DFT results

When S-for-Si substitution at the metastable coincidence interface of tetragonal MoSi2(110) and O-terminated low quartz SiO2(0001) (one solute atom per 1.59 nm², matched at 9:7 surface cells, rotated by 19°, SiO2 strained by 4.4% and 4%) is calculated with r²SCAN (remark: not checked against measurements; an idealized interface, with no sites tried inside the SiO2; the partner has distorted; the clean interface may be only metastable; the host has moments that may be an artifact), the segregation energy from a substitutional site in bulk MoSi2 (negative if bound) (most stable site) is -2.49 eV.
We ran HSE06+rVV10 on r2SCAN+rVV10 geometries on free-standing defect-free h-BN monolayer with one In adatom, at 6% biaxial tensile strain (remark: the same calculation in r2SCAN+rVV10 missed its lab check) and found that its binding energy (at its deepest site, against the free atom, positive if bound) is 0.36 eV and its energy relative to the free atom (at the transition state for passing through) is 6.01 eV.
We ran r2SCAN with HSE06 band edges on As in an interstitial position in cubic ordered Mg0.25Zn0.75Se in P-43m (an ordered alloy, in the growth that favours it most, with chemical potentials relative to the elements of 0 eV for As) (remark: a lower state may be missing; not checked against measurements) and found that its formation energy with Fermi level at valence band top (charge +2) is 1.30 eV, its formation energy with Fermi level at valence band top (charge +1) is 1.62 eV, its formation energy with Fermi level at valence band top (charge 0) is 3.29 eV, its formation energy with Fermi level at valence band top (charge -1) is 5.07 eV and its formation energy with Fermi level in mid gap is 2.94 eV.
We ran r2SCAN+rVV10 on rev-vdW-DF2 geometries on an ordered monolayer of the phosphonic acid C12H11O3P (R-PO(OH)2 → RPO3H* + ½ H2, R = biphenyl-4-yl) on bare Rh(111) (4.02 molecules per nm², 2 per cell) (remark: not checked against measurements) and found that its reaction energy per molecule (from the uncoated surface and the gas, negative if favourable) is -2.58 eV and its work function of the uncoated surface is 5.24 eV.